Calculated properties

TiVRu<sub>2</sub> (space group P4/mmm, tetragonal) by r²SCAN → states at the Fermi level 0.79 per eV per atom
Cs<sub>2</sub>Sn<sub>2</sub>O<sub>3</sub> (space group Pnma, orthorhombic) by r2SCAN+rVV10 shifted to the HSE06 gap → onset of direct absorption at 1 per μm 3.48 eV, theoretical onset above band gap 0.07 eV, onset of direct absorption at 10 per μm 3.83 eV, direct absorption at 589 nm 0.00 per μm, efficiency of an ideal solar cell 0.5 μm thick by direct absorption 1.3 %
Ag<sub>2</sub>BiMnS<sub>4</sub> (space group Pmn2<sub>1</sub>, orthorhombic) by r²SCAN → sizes of spin moments (with spin-orbit coupling, Mn) 3.77 μB, net spin moment (with spin-orbit coupling) 3.97 μB per formula unit
perovskite BaZrS3 (space group Pnma) by r2SCAN+rVV10 shifted to the HSE06 gap → refractive index at 589 nm (along a) 3.50, refractive index at 589 nm (along b) 3.55, refractive index at 589 nm (along c) 3.50
Cs<sub>2</sub>Ba<sub>2</sub>NpO<sub>6</sub> (space group C2/m, monoclinic) by r2SCAN+U → nearest neighbours (Np–O) 2.08 Å, nearest neighbours (Ba–O) 2.65 Å, nearest neighbours (Cs–O) 3.02 Å
Cs<sub>5</sub>AgSb<sub>2</sub> (space group R-3m, rhombohedral) by r2SCAN+rVV10 → energy above hull 0.0 meV/atom, cohesive energy 2.13 eV/atom, density 4.72 g/cm³, formation energy with spin-orbit coupling -0.553 eV/atom
Cu<sub>3</sub>Mg<sub>2</sub>SbO<sub>6</sub> (space group R-3c, rhombohedral) by r²SCAN → electron mass (in the ab plane) 0.77 m_e, electron mass (along c) 0.55 m_e
ScFe<sub>3</sub>C (space group Pm-3m, cubic) by r²SCAN → mean Bader basin volume (Sc) 10.3 Å³, mean Bader basin volume (Fe) 13.3 Å³, mean Bader basin volume (C) 9.8 Å³